{"compound": "HfZr2(001) slab", "space_group": "Cmcm", "system": "thickness t = 7.6 Å", "method": "DFT (r2SCAN)", "⟨dNN⟩ [angstrom]": 3.073, "film thickness (nucleus to nucleus) [angstrom]": 4.947, "minimum distance between any two atoms [angstrom]": 3.062}
{"compound": "silver antimony sulfide (AgSbS2)", "space_group": "Pnma", "system": "(100)-oriented surface, thickness t = 12.4 Å", "method": "hybrid DFT (HSE06)", "⟨dNN⟩ [angstrom]": 2.501, "film thickness (nucleus to nucleus) [angstrom]": 10.76, "minimum distance between any two atoms [angstrom]": 2.402}
{"compound": "InPS2Se2(100) slab", "space_group": "C2", "system": "thickness t = 14.7 Å", "method": "DFT (PBEsol)", "⟨dNN⟩ [angstrom]": 2.183, "film thickness (nucleus to nucleus) [angstrom]": 14.36, "minimum distance between any two atoms [angstrom]": 2.040}
{"compound": "V4ZnAlC2(11-20) slab", "space_group": "P-6m2", "system": "thickness t = 4.3 Å", "method": "DFT (r2SCAN)", "⟨dNN⟩ [angstrom]": 2.102, "film thickness (nucleus to nucleus) [angstrom]": 2.935, "minimum distance between any two atoms [angstrom]": 1.929}
{"compound": "ScFeIrRh(110) slab", "space_group": "F-43m", "system": "thickness t = 4.4 Å", "method": "DFT (PBEsol)", "⟨dNN⟩ [angstrom]": 2.525, "film thickness (nucleus to nucleus) [angstrom]": 2.778, "minimum distance between any two atoms [angstrom]": 2.499}
{"compound": "Zr2TaC2N", "space_group": "P3m1", "system": "(11-20) surface, 9.7 Å film", "method": "DFT (r2SCAN)", "⟨dNN⟩ [angstrom]": 2.176, "film thickness (nucleus to nucleus) [angstrom]": 8.130, "minimum distance between any two atoms [angstrom]": 2.049}
{"compound": "MnNiCu2", "space_group": "I4/mmm", "system": "(100) surface, 7.0 Å film", "method": "DFT (PBEsol)", "⟨dNN⟩ [angstrom]": 2.446, "film thickness (nucleus to nucleus) [angstrom]": 5.314, "minimum distance between any two atoms [angstrom]": 2.418}
{"compound": "Ta4WCr", "space_group": "P4/mmm", "system": "(110) surface, 9.0 Å film", "method": "DFT (r2SCAN)", "⟨dNN⟩ [angstrom]": 2.630, "film thickness (nucleus to nucleus) [angstrom]": 6.702, "minimum distance between any two atoms [angstrom]": 2.545}
{"compound": "Sc2Cu2Zn3", "space_group": "C2/m", "system": "(100) surface, 8.3 Å film", "method": "DFT (r2SCAN)", "⟨dNN⟩ [angstrom]": 2.490, "film thickness (nucleus to nucleus) [angstrom]": 6.341, "minimum distance between any two atoms [angstrom]": 2.439}
{"compound": "ordered WSSe0.5Te0.5", "space_group": "Cm", "system": "nanosheet, 1L", "method": "HSE06+D3", "⟨dNN⟩ [angstrom]": 2.461, "thickness between the outermost atoms [angstrom]": 3.539, "unit-cell edge length a [angstrom]": 3.264, "unit-cell edge length b [angstrom]": 5.616}
{"compound": "In8Se(110) slab", "space_group": "I4/mmm", "system": "thickness t = 16.0 Å", "method": "DFT (r2SCAN)", "⟨dNN⟩ [angstrom]": 3.113, "film thickness (nucleus to nucleus) [angstrom]": 13.35, "minimum distance between any two atoms [angstrom]": 2.970}
{"compound": "HgZn4SeTe4", "space_group": "Cm", "system": "(010) surface, 8.6 Å film", "method": "hybrid DFT (HSE06)", "⟨dNN⟩ [angstrom]": 2.562, "film thickness (nucleus to nucleus) [angstrom]": 7.151, "minimum distance between any two atoms [angstrom]": 2.409}
{"compound": "Na4CdAs2", "space_group": "R-3m", "system": "(11-20) surface, 10.2 Å film", "method": "hybrid DFT (HSE06)", "⟨dNN⟩ [angstrom]": 2.726, "film thickness (nucleus to nucleus) [angstrom]": 7.721, "minimum distance between any two atoms [angstrom]": 2.486}
{"compound": "Cu5Zn2Al(100) slab", "space_group": "I4/mmm", "system": "thickness t = 7.4 Å", "method": "DFT (r2SCAN)", "⟨dNN⟩ [angstrom]": 2.499, "film thickness (nucleus to nucleus) [angstrom]": 5.737, "minimum distance between any two atoms [angstrom]": 2.478}
{"compound": "Au5CuSn6(10-10) slab", "space_group": "P-31m", "system": "thickness t = 12.9 Å", "method": "DFT (r2SCAN)", "⟨dNN⟩ [angstrom]": 2.723, "film thickness (nucleus to nucleus) [angstrom]": 10.64, "minimum distance between any two atoms [angstrom]": 2.683}
{"compound": "Nb3Rh7(100) slab", "space_group": "C2/m", "system": "thickness t = 20.6 Å", "method": "DFT (r2SCAN)", "⟨dNN⟩ [angstrom]": 2.632, "film thickness (nucleus to nucleus) [angstrom]": 19.03, "minimum distance between any two atoms [angstrom]": 2.490}
{"compound": "Nb2MoSe6", "space_group": "C2/m", "system": "nanosheet, 2-layer slab", "method": "r²SCAN+D3(BJ)", "⟨dNN⟩ [angstrom]": 2.535, "thickness between the outermost atoms [angstrom]": 9.975, "avg. interlayer spacing [angstrom]": 6.423}
{"compound": "CaSc2Zn9", "space_group": "C2/m", "system": "(100) surface, 8.5 Å film", "method": "DFT (r2SCAN)", "⟨dNN⟩ [angstrom]": 2.641, "film thickness (nucleus to nucleus) [angstrom]": 7.135, "minimum distance between any two atoms [angstrom]": 2.492}
{"compound": "YRhZn", "system": "(10-10) film, about 12 Å thick (on the ordered crystal's own axes), with Pd for the outermost Rh", "method": "DFT (PBEsol)", "⟨dNN⟩ [angstrom]": 2.670, "thickness between the outermost atoms [angstrom]": 10.74, "first-neighbor distance from a substitutional site to the film's host atoms [angstrom]": 2.648}
{"compound": "Y3ZnGa2(110) slab", "space_group": "P4/mmm", "system": "thickness t = 5.0 Å", "method": "DFT (r2SCAN)", "⟨dNN⟩ [angstrom]": 2.967, "film thickness (nucleus to nucleus) [angstrom]": 3.087, "minimum distance between any two atoms [angstrom]": 2.912}
{"compound": "RuFeIr3", "system": "thin (001)-oriented layer, ~10 Å thick, indexed on the ordered crystal's axes, outermost Ir replaced by Pd", "method": "DFT (PBEsol)", "⟨dNN⟩ [angstrom]": 2.577, "thickness between the outermost atoms [angstrom]": 8.154, "first-neighbor distance from a substitutional site to the film's host atoms [angstrom]": 2.622}
{"compound": "Ba4PtP", "space_group": "C2/c", "system": "(001) surface, 9.5 Å film", "method": "DFT (r2SCAN)", "⟨dNN⟩ [angstrom]": 3.099, "film thickness (nucleus to nucleus) [angstrom]": 6.823, "minimum distance between any two atoms [angstrom]": 3.060}
{"compound": "Fe3Al4", "space_group": "I4/mmm", "system": "(100) surface, 5.9 Å film", "method": "DFT (PBEsol)", "⟨dNN⟩ [angstrom]": 2.422, "film thickness (nucleus to nucleus) [angstrom]": 5.245, "minimum distance between any two atoms [angstrom]": 2.324}
{"compound": "Ca3Mg2In3(010) slab", "space_group": "Immm", "system": "thickness t = 9.8 Å", "method": "DFT (r2SCAN)", "⟨dNN⟩ [angstrom]": 3.112, "film thickness (nucleus to nucleus) [angstrom]": 8.212, "minimum distance between any two atoms [angstrom]": 2.925}
{"compound": "MgYPd2(110) slab", "space_group": "P4/mmm", "system": "thickness t = 7.1 Å", "method": "DFT (r2SCAN)", "⟨dNN⟩ [angstrom]": 2.759, "film thickness (nucleus to nucleus) [angstrom]": 5.121, "minimum distance between any two atoms [angstrom]": 2.655}
{"compound": "Ir8Ni(110) slab", "space_group": "I4/mmm", "system": "thickness t = 11.4 Å", "method": "DFT (r2SCAN)", "⟨dNN⟩ [angstrom]": 2.629, "film thickness (nucleus to nucleus) [angstrom]": 9.370, "minimum distance between any two atoms [angstrom]": 2.597}
{"compound": "SrAgIn", "space_group": "P-62m", "system": "(10-10) surface, 13.5 Å film", "method": "DFT (r2SCAN)", "⟨dNN⟩ [angstrom]": 3.032, "film thickness (nucleus to nucleus) [angstrom]": 12.36, "minimum distance between any two atoms [angstrom]": 2.909}
{"compound": "SrMgZn(11-20) slab", "space_group": "P-6m2", "system": "thickness t = 7.2 Å", "method": "DFT (PBEsol)", "⟨dNN⟩ [angstrom]": 2.922, "film thickness (nucleus to nucleus) [angstrom]": 4.990, "minimum distance between any two atoms [angstrom]": 2.668}
{"compound": "Ba6NiAu(10-10) slab", "space_group": "P-31c", "system": "thickness t = 13.3 Å", "method": "DFT (r2SCAN)", "⟨dNN⟩ [angstrom]": 3.109, "film thickness (nucleus to nucleus) [angstrom]": 11.28, "minimum distance between any two atoms [angstrom]": 2.973}
{"compound": "LaIn3Bi2(001) slab", "space_group": "C2/c", "system": "thickness t = 13.8 Å", "method": "DFT (r2SCAN)", "⟨dNN⟩ [angstrom]": 3.120, "film thickness (nucleus to nucleus) [angstrom]": 12.08, "minimum distance between any two atoms [angstrom]": 2.986}
{"compound": "TiAgIn", "system": "thin (11-20)-oriented layer, about 9 Å thick, with magnesium in place of the outermost silver", "method": "DFT (PBEsol)", "⟨dNN⟩ [angstrom]": 2.797, "thickness between the outermost atoms [angstrom]": 7.735, "first-neighbor distance from a substitutional site to the film's host atoms [angstrom]": 2.931}
{"compound": "Ti5Pd(110) slab", "space_group": "P4/mmm", "system": "thickness t = 8.2 Å", "method": "DFT (r2SCAN)", "⟨dNN⟩ [angstrom]": 2.687, "film thickness (nucleus to nucleus) [angstrom]": 6.401, "minimum distance between any two atoms [angstrom]": 2.590}